VNb2W3 (P4/mmm) by PBEsol+DMFT => largest lasting moment of a d shell in the paramagnet 0.132 μB, largest instantaneous moment of a d shell 1.784 μB, mass enhancement of the quasiparticles 1.067
ScCuMnGe2 (I-4m2) by PBEsol+DMFT => largest lasting moment of a d shell in the paramagnet 2.656 μB, largest instantaneous moment of a d shell 3.014 μB
NiSi2 (I4/mcm), on the lattice of NiAl2 by PBEsol+DMFT => largest lasting moment of a d shell in the paramagnet 0.031 μB, largest instantaneous moment of a d shell 0.990 μB, mass enhancement of the quasiparticles 1.103
TiTaW2Si2 (Fmm2) by PBEsol+DMFT => largest lasting moment of a d shell in the paramagnet 0.139 μB, largest instantaneous moment of a d shell 1.615 μB, mass enhancement of the quasiparticles 1.045
FePtNi2B2 (Fmm2) by PBEsol+DMFT => largest lasting moment of a d shell in the paramagnet 1.209 μB, largest instantaneous moment of a d shell 2.075 μB, mass enhancement of the quasiparticles 2.073
Zr2Co (I4/mcm) by PBEsol+DMFT => largest lasting moment of a d shell in the paramagnet 0.170 μB, largest instantaneous moment of a d shell 1.443 μB, mass enhancement of the quasiparticles 1.131
Mo (Im-3m), -1% uniaxial strain along [110] by PBEsol+DMFT => largest lasting moment of a d shell in the paramagnet 0.028 μB, largest instantaneous moment of a d shell 1.745 μB, mass enhancement of the quasiparticles 1.102
TiWAl (I4mm) by PBEsol+DMFT => largest lasting moment of a d shell in the paramagnet 0.158 μB, largest instantaneous moment of a d shell 1.595 μB, mass enhancement of the quasiparticles 1.076
ε-TiO, -0.8% biaxial strain in the (10-10) plane by PBEsol+DMFT => largest lasting moment of a d shell in the paramagnet 0.029 μB, largest instantaneous moment of a d shell 1.477 μB, mass enhancement of the quasiparticles 1.209
Na2RhO2F (P-3m1) by PBEsol+DMFT => largest lasting moment of a d shell in the paramagnet 0.035 μB, largest instantaneous moment of a d shell 0.997 μB
Hf2TaVC4 (Cmmm) by PBEsol+DMFT => largest lasting moment of a d shell in the paramagnet 0.324 μB, largest instantaneous moment of a d shell 1.790 μB, mass enhancement of the quasiparticles 1.203
AgNi2AlO4 (I-42m) by PBEsol+DMFT => largest lasting moment of a d shell in the paramagnet 1.910 μB, largest instantaneous moment of a d shell 1.939 μB
WMo2 (Cmcm) by PBEsol+DMFT => largest lasting moment of a d shell in the paramagnet 0.033 μB, largest instantaneous moment of a d shell 1.738 μB, mass enhancement of the quasiparticles 1.070
FeF4 (Cmmm), -0.75% uniaxial strain along [100] by PBEsol+DMFT (remark: not the ground state) => largest lasting moment of a d shell in the paramagnet 3.884 μB, largest instantaneous moment of a d shell 3.979 μB
WRuIr2 (Cmcm) by PBEsol+DMFT => largest lasting moment of a d shell in the paramagnet 0.075 μB, largest instantaneous moment of a d shell 1.516 μB, mass enhancement of the quasiparticles 1.052
Hf4RhIn (P4/mmm) by PBEsol+DMFT => largest lasting moment of a d shell in the paramagnet 0.068 μB, largest instantaneous moment of a d shell 1.224 μB, mass enhancement of the quasiparticles 1.019
CoPtAl2 (P21) by PBEsol+DMFT => largest lasting moment of a d shell in the paramagnet 0.446 μB, largest instantaneous moment of a d shell 1.398 μB, mass enhancement of the quasiparticles 1.612
ZnTiO3 (R3c), on the lattice of ZnSnO3 by PBEsol+DMFT => largest lasting moment of a d shell in the paramagnet 0.048 μB, largest instantaneous moment of a d shell 1.167 μB
InNiSe2 (P-6m2) by PBEsol+DMFT => largest lasting moment of a d shell in the paramagnet 0.149 μB, largest instantaneous moment of a d shell 1.056 μB, mass enhancement of the quasiparticles 1.205
Mn2OsSi (Pmmm), +2.4% biaxial strain in the (100) plane, other dimensions held by PBEsol+DMFT => largest lasting moment of a d shell in the paramagnet 2.753 μB, largest instantaneous moment of a d shell 3.087 μB
LaFe2SiP (I4mm) by PBEsol+DMFT => largest lasting moment of a d shell in the paramagnet 0.172 μB, largest instantaneous moment of a d shell 1.689 μB, mass enhancement of the quasiparticles 1.251
CaNiSn (P4/nmm) by PBEsol+DMFT => largest lasting moment of a d shell in the paramagnet 0.091 μB, largest instantaneous moment of a d shell 0.947 μB, mass enhancement of the quasiparticles 1.212
MnCuZn6 (P4/mmm) by PBEsol+DMFT => largest lasting moment of a d shell in the paramagnet 2.785 μB, largest instantaneous moment of a d shell 3.045 μB
Ti4CoPd (P4/mmm) by PBEsol+DMFT => largest lasting moment of a d shell in the paramagnet 0.338 μB, largest instantaneous moment of a d shell 1.668 μB, mass enhancement of the quasiparticles 1.331
Zr3V3C5N (P4/mmm) by PBEsol+DMFT => largest lasting moment of a d shell in the paramagnet 1.294 μB, largest instantaneous moment of a d shell 2.038 μB, mass enhancement of the quasiparticles 2.244
CrPt3 (Pm-3m), on the lattice of CrAu3 by PBEsol+DMFT => largest lasting moment of a d shell in the paramagnet 4.170 μB, largest instantaneous moment of a d shell 4.288 μB
NiAs-type TiAs (P63/mmc) by PBEsol+DMFT => largest lasting moment of a d shell in the paramagnet 0.198 μB, largest instantaneous moment of a d shell 1.606 μB, mass enhancement of the quasiparticles 1.237
TaRuN (P4/nmm) by PBEsol+DMFT => largest lasting moment of a d shell in the paramagnet 0.200 μB, largest instantaneous moment of a d shell 1.504 μB, mass enhancement of the quasiparticles 1.239
Cu2VTeS3 (Cm), -0.75% biaxial strain in the (001) plane by PBEsol+DMFT => largest lasting moment of a d shell in the paramagnet 0.055 μB, largest instantaneous moment of a d shell 1.762 μB, mass enhancement of the quasiparticles 1.020
Hf4Fe (I4/m), at 6 GPa by PBEsol+DMFT => largest lasting moment of a d shell in the paramagnet 0.347 μB, largest instantaneous moment of a d shell 1.687 μB, mass enhancement of the quasiparticles 1.167
Sr2PtCoSi2 (P-4m2) by PBEsol+DMFT => largest lasting moment of a d shell in the paramagnet 0.259 μB, largest instantaneous moment of a d shell 1.391 μB, mass enhancement of the quasiparticles 1.224
HfPd4Au (F-43m) by PBEsol+DMFT => largest lasting moment of a d shell in the paramagnet 0.029 μB, largest instantaneous moment of a d shell 0.719 μB, mass enhancement of the quasiparticles 1.061